CsAlF4·2H2O (space group C2/c, #15) by r2SCAN meta-GGA -> highest phonon frequency 3331 cm-1, highest longitudinal phonon frequency at gamma 3331 cm-1, mean phonon frequency 783 cm-1, Debye temperature of the mean phonon frequency 1502 K, widest phonon gap 1494 cm-1, zero point energy 145.6 meV/atom
Y3SbO7 (space group Cmcm, #63), free holes by HSE06+SOC -> Seebeck coefficient at 900 K (doping 1e+18 per cm³) 723 μV/K, Seebeck coefficient at 900 K (doping 1e+19 per cm³) 525 μV/K, Seebeck coefficient at 900 K (doping 1e+20 per cm³) 329 μV/K, Seebeck coefficient at 900 K (doping 1e+21 per cm³) 150 μV/K
Mg2TaVO6 (space group R3, #146) by r²SCAN+U and HSE06 -> largest longitudinal e 0.71 C/m², largest longitudinal d 3.8 pC/N, largest shear d 7.2 pC/N, size of hydrostatic d 0.5 pC/N, largest longitudinal g 19.9 mV m/N, largest thickness coupling k2 0.9 %
CaGeSe2 (space group Pm), electrons by r²SCAN+SOC (remark: The undoped crystal's own electrons and holes change the coefficient by 10 μV/K or more up to 10¹⁸ per cm³ at 900 K, and the second set's often at heavier doping and lower temperature too. Those values hang on the gap, and on giving electrons and holes the same relaxation time. r2SCAN usually makes a gap too narrow. HSE06 gives these bands a gap of 1.05 eV) -> Seebeck coefficient at 600 K (doping 1e+18 per cm³) -480 μV/K, Seebeck coefficient at 600 K (doping 1e+19 per cm³) -288 μV/K, Seebeck coefficient at 600 K (doping 1e+20 per cm³) -127 μV/K